First-principles data

the gas-phase reaction ScCp3 + HF → ScCp2F + CpH by PBE0-D3(BJ) (remark: not checked against measurements; the reactants first form a complex; the barrier from the reactants' complex may be much higher) => one-step activation enthalpy at 298 K relative to the separated reactants -59.2 kJ mol⁻¹, entropy of activation at 298 K and 1 bar (elementary step, from separated reactants) -135 J/(mol K)
reaction MoOCl4(g) + SiH2Cl2(g) → MoO(SiHCl2)Cl3(g) + HCl(g) by r2SCAN-D4//ωB97X-D3(BJ) (ωB97X-V for some structures) (remark: not checked against measurements) => activation enthalpy at 298 K relative to the separated reactants on the singlet surface 119.6 kJ mol⁻¹
gas-phase reaction Ti(NMe2)3(O2CH) → TiH(NMe2)3 + CO2 by ωB97M-V//PBE0-D3(BJ) (remark: not checked against measurements) => one-step enthalpy of the transition state relative to the reactants at 298 K 173.5 kJ mol⁻¹, Gibbs free energy of activation at 298 K and 1 bar (one step) 173 kJ mol⁻¹, Gibbs free energy of activation at 500 K and 1 bar (one step) 172 kJ mol⁻¹, Gibbs free energy of activation at 700 K and 1 bar (one step) 172 kJ mol⁻¹
gas-phase reaction Hf(NEt2)4 + H2S → Hf(NEt2)3(SH) + HNEt2 by ωB97M-V//PBE0-D3(BJ) (remark: not checked against measurements; the barrier from the reactants' complex may be much higher) => one-step activation enthalpy at 298 K relative to the separated reactants 3.8 kJ mol⁻¹, one-step Gibbs free energy barrier at 298 K and 1 bar relative to the separated reactants 57 kJ mol⁻¹, one-step Gibbs free energy barrier at 500 K and 1 bar relative to the separated reactants 92 kJ mol⁻¹, one-step Gibbs free energy barrier at 700 K and 1 bar relative to the separated reactants 126 kJ mol⁻¹
gas-phase reaction Zn(C2H5)Br → ZnHBr + C2H4 by ωB97M-V//PBE0-D3(BJ) (remark: this method missed its lab check on main-group barriers) => Eyring activation enthalpy at 298 K (single step) 212.9 kJ mol⁻¹
gas-phase reaction Al(CH3)3 + SiH3NHSiH3 → Al(N(SiH3)2)(CH3)2 + CH4, second reactant: a molecular model of an imide bridge; surface modeled: silicon nitride by ωB97M-V//ωB97X-D3(BJ) (remark: not checked against measurements) => activation enthalpy at 298 K relative to the separated reactants on the singlet surface 11.3 kJ mol⁻¹
the gas-phase reaction Si(CH3)3(N(CH3)2) + SiH(OSiH3)3 → Si(CH3)3(Si(OSiH3)3) + HN(CH3)2, second reactant: a molecular model of a hydride; surface modeled: silica by ωB97M-V//ωB97X-D3(BJ) (remark: not checked against measurements) => activation enthalpy at 298 K relative to the separated reactants on the singlet surface 182.6 kJ mol⁻¹
the gas-phase reaction MoOCl4 + SiH(OSiH3)3 → MoH(OSi(OSiH3)3)Cl4, second reactant: a molecular model of a hydride; surface modeled: silica by r2SCAN-D4//ωB97X-D3(BJ) (remark: not checked against measurements) => activation enthalpy at 298 K relative to the separated reactants on the singlet surface 86.4 kJ mol⁻¹
gas-phase reaction GeH3(NMe2) → GeH2 + HNMe2 by ωB97M(2)//PBE0-D3(BJ) (remark: not checked against measurements) => one-step enthalpy of the transition state relative to the reactants at 298 K 221.0 kJ mol⁻¹
gas-phase reaction Pb(OtBu)2 → Pb(OH)(OtBu) + Me2C=CH2 by PBE0-D3(BJ) (remark: not checked against measurements) => one-step enthalpy of the transition state relative to the reactants at 298 K 234.1 kJ mol⁻¹, entropy of activation at 298 K and 1 bar (one step) 8 J/(mol K)
gas-phase reaction Bi(OiPr)3 + NH3 → Bi(NH2)(OiPr)2 + iPrOH by ωB97M(2)//PBE0-D3(BJ) (remark: not checked against measurements; the barrier from the reactants' complex may be much higher) => one-step activation enthalpy at 298 K relative to the separated reactants 50.3 kJ mol⁻¹
the gas-phase abstraction Al(CH3CH(CH3)O)(CH3)2 + CH3 → Al(CH3CH(CH3)O)(CH2)(CH3) + CH4 by PW6B95-D3(BJ)//ωB97X-D3(BJ) (remark: the same calculation in ωB97M-V missed its lab check on activation energies) => enthalpy of activation at 298 K (doublet pathway, from separated reactants) 36.2 kJ mol⁻¹
the gas-phase reaction La(OtBu)3 → La(OH)(OtBu)2 + Me2C=CH2 by PBE0-D3(BJ) (remark: not checked against measurements) => one-step enthalpy of the transition state relative to the reactants at 298 K 266.1 kJ mol⁻¹, entropy of activation at 298 K and 1 bar (one step) 4 J/(mol K)
the gas-phase reaction CoCp(CO)2 + Si(OH)(NH2)3 → Co(OSi(NH2)3)(CO)2 + CpH, second reactant: a molecular model of a silanol on nitride; surface modeled: silicon nitride by PBE0-D3(BJ)//ωB97X-D3(BJ) (remark: not checked against measurements; another of the model's groups binds in the highest saddle, which may lie too low; part of the path wasn't followed, so the barrier may be higher) => activation enthalpy at 298 K relative to the separated reactants on the singlet surface 108.2 kJ mol⁻¹
gas-phase oxidative addition WCp2 + CH4 → WH(CH3)Cp2 by PW6B95-D3(BJ)//ωB97X-D3(BJ) (remark: the same calculation in ωB97M-V missed its lab check on activation energies; strong spin-orbit coupling is left out) => activation enthalpy at 298 K relative to the separated reactants on the triplet surface 166.8 kJ mol⁻¹
gas-phase reaction Si(CH3)3(OC(CF3)(CHC(CF3)(O))) → Si(CH3)3(OH) + CF3CCC(CF3)O by RPBE//PBE0-D3(BJ) (remark: the same calculation in ωB97M-V missed its lab check on main-group barriers) => Eyring activation enthalpy at 298 K (single step) 281.2 kJ mol⁻¹
ligand-exchange pathway from NbCl5 + SiH(CH3)3 to NbHCl4 + SiCl(CH3)3 in the gas phase by ωB97M-V//ωB97X-D3(BJ) (remark: not checked against measurements) => activation enthalpy at 298 K relative to the separated reactants on the singlet surface 37.7 kJ mol⁻¹
gas-phase addition pathway from MoO2Br2 + Si2H6 to MoO(SiH3O)(SiH3)Br2 by CCSD(T)//ωB97X-D3(BJ) (remark: not checked against measurements; its basis overbinds saddles with such heavy atoms, so the barrier is probably too low) => activation enthalpy at 298 K relative to the separated reactants on the singlet surface 138.4 kJ mol⁻¹
gas-phase reaction Zr(NMe2)3(OEt) → Zr(NMe2)3(OH) + C2H4 by CCSD(T)//PBE0-D3(BJ) (remark: not checked against measurements) => one-step enthalpy of the transition state relative to the reactants at 298 K 278.5 kJ mol⁻¹
the gas-phase ligand exchange Ti(CH3)Cl3 + SiH2Cl2 → TiCl4 + SiH2ClCH3 by PBE0-D3(BJ)//ωB97X-D3(BJ) (remark: not checked against measurements) => activation enthalpy at 298 K relative to the separated reactants on the singlet surface 94.1 kJ mol⁻¹
gas-phase reaction ZnHBr → Zn + HBr by ωB97M(2)//PBE0-D3(BJ) (remark: not checked against measurements; the program warned about an electronic state) => one-step enthalpy of the transition state relative to the reactants at 298 K 288.9 kJ mol⁻¹
gas-phase reaction SiH2I2 + HCOOH → SiH2IOCHO + HI by PW6B95-D3(BJ)//ωB97X-D3(BJ) (remark: the same calculation in ωB97M-V missed its lab check on activation energies) => activation enthalpy at 298 K relative to the separated reactants on the singlet surface 61.6 kJ mol⁻¹
the gas-phase reaction Y(MeCp)3 + HF → Y(MeCp)2F + MeCpH by ωB97M(2)//ωB97M-V (remark: not checked against measurements; the reactants first form a complex; the barrier from the reactants' complex may be much higher) => one-step activation enthalpy at 298 K relative to the separated reactants -28.3 kJ mol⁻¹
gas-phase reaction AlH2(CH3) → Al(CH3) + H2 by rev-vdW-DF2//PBE0-D3(BJ) (remark: the same calculation in ωB97M-V missed its lab check on main-group barriers) => Eyring activation enthalpy at 298 K (single step) 245.9 kJ mol⁻¹
TaF5 + HN(CH3)2 → Ta(N(CH3)2)F4 + HF (protonolysis, gas phase) by CCSD(T)//ωB97X-D3(BJ) (remark: the same calculation in ωB97M-V missed its lab check on activation energies; the saddle lies below the separated products; its basis overbinds saddles with such heavy atoms, so the barrier is probably too low) => activation enthalpy at 298 K relative to the separated reactants on the singlet surface 28.6 kJ mol⁻¹
the gas-phase reaction SiMe3(NHSiMe3) + NH3 → SiMe2(NH2)(NHSiMe3) + CH4 by ωB97M-V//PBE0-D3(BJ) in PySCF (remark: not checked against measurements; the barrier from the reactants' complex may be much higher) => one-step activation enthalpy at 298 K relative to the separated reactants 201.7 kJ mol⁻¹
the gas-phase addition MoO2Br2 + N2H4 → MoO(NH2NH)(OH)Br2 by PW6B95-D3(BJ)//ωB97X-D3(BJ) (remark: not checked against measurements) => activation enthalpy at 298 K relative to the separated reactants on the singlet surface 53.6 kJ mol⁻¹
gas-phase reaction B(OEt)3 + H2S → B(OEt)2(SH) + EtOH by PBE0-D3(BJ) (remark: not checked against measurements; the barrier from the reactants' complex may be much higher) => one-step activation enthalpy at 298 K relative to the separated reactants 101.2 kJ mol⁻¹, entropy of activation at 298 K and 1 bar (elementary step, from separated reactants) -148 J/(mol K)
gas-phase ligand exchange Cu(dmap)2 + AlH3 → CuH(dmap) + AlH2(dmap), dmap: 1-dimethylamino-2-propoxide by ωB97M-V//ωB97X-D3(BJ) (remark: not checked against measurements; the saddle lies below the separated products) => enthalpy of activation at 298 K (doublet pathway, from separated reactants) -175.1 kJ mol⁻¹
the gas-phase ligand exchange Ru(C2H5)Cp(CO)2 + Al(CH3)2Cl → RuCpCl(CO)2 + Al(C2H5)(CH3)2 by PW6B95-D3(BJ)//ωB97X-D3(BJ) (remark: not checked against measurements) => activation enthalpy at 298 K relative to the separated reactants on the singlet surface 102.5 kJ mol⁻¹
the gas-phase reaction MoCp(allyl)(CO)2 + NH3 → MoCp(NH2)(CO)2 + propene by r2SCAN-D4//PBE0-D3(BJ) (remark: not checked against measurements; the barrier from the reactants' complex may be much higher) => one-step activation enthalpy at 298 K relative to the separated reactants 95.3 kJ mol⁻¹
gas-phase reaction WCl5 + Si(NH2)(OSiH3)3 → W(NH2)Cl4 + SiCl(OSiH3)3, second reactant: a molecular model of an amino group on oxide; surface modeled: silicon oxynitride by PBE0-D3(BJ)//ωB97X-D3(BJ) (remark: not checked against measurements; strong spin-orbit coupling is left out) => enthalpy of activation at 298 K (doublet pathway, from separated reactants) -6.8 kJ mol⁻¹